{"formula": "GaGe2SbTe6", "sg": "P312", "xc": "r²SCAN+rVV10", "lattice thermal conductivity in its best direction at 300 K by the Boltzmann equation in r2SCAN [W/(m K)]": 1.53}
{"formula": "CoGa4", "sg": "R-3m", "xc": "r²SCAN", "resistivity at 300 K of a square wire 8 nm wide in r2SCAN, with any correction for spin-orbit coupling [μΩ cm]": 17.2, "Drude lifetime of the electrons at 300 K in r2SCAN, with any correction for spin-orbit coupling [fs]": 12.0, "phonon-limited resistivity at 77 K by Ziman's formula in r2SCAN, with any correction for spin-orbit coupling [μΩ cm]": 1.85, "plasma energy in r2SCAN, with any correction for spin-orbit coupling [eV]": 6.07, "rise of the phonon-limited resistivity with temperature at 300 K in r2SCAN, with any correction for spin-orbit coupling [% per K]": 0.359, "ratio of the highest to the lowest resistivity by direction": 4.37}